First-principles data

the gas-phase dissociative electron attachment e⁻ + ZnEtCl → ZnCl + C2H5⁻ was studied in ωB97M-V//ωB97X-D3(BJ) (remark: not checked against measurements), where its thermodynamic threshold energy at 0 K equals 3.20 eV.